Simulation summary

DFT-r2SCAN run on FeCoSi (No. 62) finished: elongation of the equilibrium shape = 1.02, flatness of the equilibrium shape = 1.08, share of the equilibrium shape on its main form of face = 19 %, mean surface energy of the equilibrium shape = 1.86 J/m², formation energy of a 5 nm particle = -0.099 eV per atom, sphericity of the equilibrium shape = 0.96
DFT-r2SCAN run on BiNi2InO6 (No. 146) finished: elongation of the equilibrium shape = 1, flatness of the equilibrium shape = 1.028, share of the equilibrium shape on its main form of face = 43 %, mean surface energy of the equilibrium shape = 1.08 J/m², formation energy of a 5 nm particle = -1.170 eV per atom, sphericity of the equilibrium shape = 0.92
DFT-r2SCAN run on UCoNi (No. 74) finished: elongation of the equilibrium shape = 1.01, flatness of the equilibrium shape = 1.08, mean surface energy of the equilibrium shape = 1.93 J/m², formation energy of a 5 nm particle = 0.068 eV per atom, sphericity of the equilibrium shape = 0.97
r²SCAN+rVV10 run on SnGe3 (No. 115) finished: elongation of the equilibrium shape = 1, flatness of the equilibrium shape = 1.093, share of the equilibrium shape on its main form of face = 30 %, mean surface energy of the equilibrium shape = 1.01 J/m², formation energy of a 5 nm particle = 0.247 eV per atom, sphericity of the equilibrium shape = 0.97